optB86b-vdW predicts that Ca2Ag2CuNi7 [Pm] has a density of states within about 0.4 eV of the Fermi level of 1.050 states/eV per atom.
HSE predicts that La₆As₃PSe₂ [C2/m, no. 12] has a density of states within about 0.4 eV of the Fermi level of 0.259 states/eV per atom.
GGA-PBEsol predicts that TaNbNi₂Si₂ [Pmn2₁, no. 31] (8 GPa) has a density of states within about 0.4 eV of the Fermi level of 0.567 states/eV per atom.
GGA-PBEsol gives Sc₃As₂Se [P6₃/mmc, no. 194] (uniaxial [0001] strain of -3%) a density of states within about 0.4 eV of the Fermi level of 0.294 states/eV per atom, an energy relative to the unstrained cell of 7.127 meV/atom and a uniaxial stress, positive in tension of -3.761 GPa.
GGA-PBEsol gives Hf₄Fe₃Pt [Pmmm, no. 47] (spin polarization neglected) a density of states within about 0.4 eV of the Fermi level of 0.878 states/eV per atom and an energy relative to the ferromagnetic start of 33.69 meV per Fe atom.
LAK predicts that polydymite (trinickel tetrasulfide) has a density of states within about 0.4 eV of the Fermi level of 0.571 states/eV per atom.
GGA-PBEsol predicts that TaMo2Si3C6 [P3m1] has a density of states within about 0.4 eV of the Fermi level of 0.415 states/eV per atom.
HSE predicts that UIr₆Ge₆ [P6/mmm, no. 191] (remark: not the ground state) has a density of states within about 0.4 eV of the Fermi level of 0.224 states/eV per atom, a spin polarisation near the Fermi level of -2.42 % and a largest spin moment on one atom of 1.852 μB.